r2SCAN+U gives MgFeTeO6 [P312] a pressure derivative of the band gap of -7.6 meV/GPa, a calculated band gap volume deformation potential of 0.87 eV, a calculated aV (lowest direct gap) of 0.33 eV, a logarithmic derivative of the magnetic moment with respect to volume of 0.21 and a bulk modulus −V(∂P/∂V) of 115 GPa. r2SCAN predicts that tetragonal Nb2NdCsO7 [P4/mmm, no. 123] (remark: 4f levels left out) has a pressure derivative of the band gap of 7.8 meV/GPa, a calculated band gap volume deformation potential of -0.61 eV, a calculated aV (lowest direct gap) of -0.13 eV and a bulk modulus −V(∂P/∂V) of 77.2 GPa. r2SCAN+U gives BaCr2(P2O7)2 [P-1] a pressure derivative of the band gap of 65.9 meV/GPa, a calculated band gap volume deformation potential of -3.96 eV, a calculated aV (lowest direct gap) of -3.96 eV, a logarithmic derivative of the magnetic moment with respect to volume of 0.02 and a bulk modulus −V(∂P/∂V) of 60.1 GPa. r2SCAN gives tetragonal Ag2SO4 [I-42m, no. 121] a pressure derivative of the band gap of -43.9 meV/GPa, a calculated band gap volume deformation potential of 1.55 eV, a calculated aV (lowest direct gap) of 3.57 eV and a bulk modulus −V(∂P/∂V) of 35.2 GPa.